Calculated properties

Within PET-OMat-S (machine-learned potential), Ti-site Ge in perovskite Ti3AlC (1 in 24) is found to have a substitutional energy of 2.90 eV. In-site Pb in CaLaZnIn (space group F-43m) (1 in 8) was studied in r2SCAN+SOC (remark: doubtful: it includes the strain energy of another functional's geometry), where its substitutional energy equals -0.28 eV. Within PBEsol, Ru-site Ir in Ba3Ru2NiO9 (space group P-3m1) (1 in 4) (remark: not the ground state; doubtful) is found to have a substitutional energy of 0.92 eV. Within HSE06, In-site Zn in L21 HfAu2In (1 in 8) (remark: doubtful) is found to have a substitutional energy of -0.33 eV. Si-site As (6-fold site) in Hf2Ni12Si7 (space group P-3) (1 in 14) was studied in PBEsol, where its substitutional energy equals 0.54 eV. C-site B (next to 3 Ge and 1 Si) in Ge3SiC (space group Cm) (1 in 6) was studied in BLYP (remark: doubtful: it includes the strain energy of another functional's geometry), where its substitutional energy equals -0.94 eV. Cr-site Mo in CaCrNiAs2 (space group I-4m2) (1 in 5) was studied in r2SCAN+rVV10 (remark: doubtful: it includes the strain energy of another functional's geometry), where its substitutional energy equals 0.32 eV. Al-site Hg (3-fold site) in LaRhAl5 (space group P4/mmm) (1 in 20) was studied in PBEsol (remark: doubtful), where its substitutional energy equals 0.66 eV. Within r²SCAN, As-site Sb (site 2 of 3) in Ca2TiNi3As4 (space group C222) (1 in 12) (remark: doubtful: it includes the strain energy of another functional's geometry) is found to have a substitutional energy of 0.88 eV. Within MS2, Fe-site Ru in FeAl3 (iron trialuminide) (space group P4_2/mnm) (1 in 8) is found to have a substitutional energy of -0.65 eV. Zn-site In in CaCu8Zn4 (space group C2/m) (1 in 8) was studied in PBEsol, where its substitutional energy equals 0.62 eV. Ru-site Ni in Ru2B3 (space group P6_3/mmc) (1 in 16) was studied in HSE06, where its substitutional energy equals 1.92 eV. Within vdW-DF2, Sb-site Pb in Hf6InSb (space group Pm-3) (1 in 4) is found to have a substitutional energy of 0.74 eV. Ti-site Sn in geikielite (magnesium titanium trioxide) (space group R-3) (1 in 8) was studied in AM05 (remark: doubtful: it includes the strain energy of another functional's geometry), where its substitutional energy equals 4.63 eV. Within r²SCAN, As substituting for C (site 2 of 2) in AgC2N3 (space group Pnma) (1 in 16) is found to have a substitutional energy of 2.17 eV. Na-site Rb in K2Na2SeTe (space group P4mm) (1 in 8) was studied in r2SCAN+D4+SOC, where its substitutional energy equals 0.75 eV. Si-site Nb in Cu2ZnSiSe4 (copper zinc silicon selenide) (space group Pmn2_1) (1 in 4) was studied in PET-OMat-S (machine-learned potential), where its substitutional energy equals 0.15 eV. Within r²SCAN, N substituting for Se (next to 1 Ag, 2 Sc and 1 Zr) in ScAgZrSe4 (space group Imma) (1 in 32) is found to have a substitutional energy of 1.54 eV. Al-site Ga in NaAlI4 (sodium aluminum iodide) (space group I-4) (1 in 8) was studied in HSE06, where its substitutional energy equals 0.79 eV. Y-site Ta in YNiGe (space group Pnma) (1 in 8) was studied in HSE06, where its substitutional energy equals 1.69 eV. Within PBEsol, Sn substituting for In (next to 12 Cu, 3 Hf and 1 In) in HfCu8In3 (space group Cm) (1 in 9) is found to have a substitutional energy of 0.23 eV. Ta-site Mo in Ta2Pt9In (space group P4/mmm) (1 in 4) was studied in PBEsol, where its substitutional energy equals 2.03 eV. Ag-site Rh in delafossite silver indium oxide (space group R-3m) (1 in 7) was studied in r²SCAN, where its substitutional energy equals 1.47 eV. Within SevenNet-0 (machine-learned potential), Ti substituting for Yb in YbHg (space group Pm-3m) (1 in 16) is found to have a substitutional energy of 1.53 eV. Pt-site Au in Zr2PtSi2 (space group P4/mbm) (1 in 6) was studied in HSE06, where its substitutional energy equals 1.84 eV. W-site Ta in WPt3 (space group P6_3/mmc) (1 in 6) was studied in SevenNet-l3i5 (machine-learned potential), where its substitutional energy equals -1.47 eV. Ag substituting for Pd in BaPdZn2 (space group Cmcm) (1 in 8) was studied in HSE06, where its substitutional energy equals 1.34 eV. Mn substituting for Rh (12-fold site) in Rh3CuGa4 (space group C2/m) (1 in 12) was studied in HSE06, where its substitutional energy equals 1.65 eV. Ga-site Ti in zinc-blende gallium monoarsenide (1 in 16) was studied in r²SCAN, where its substitutional energy equals 0.60 eV. Within r²SCAN, Cu substituting for Ag in SrAgAl6 (space group P4/mmm) (1 in 4) is found to have a substitutional energy of -0.46 eV. Ag-site Mn (6-fold site) in Ag4TeO4S (space group P2_13) (1 in 16) was studied in r²SCAN, where its substitutional energy equals -0.75 eV. La-site Sr in LaSbP2 (space group Cm) (1 in 9) was studied in PET-OMat-S+D3(BJ) (machine-learned potential), where its substitutional energy equals 1.33 eV.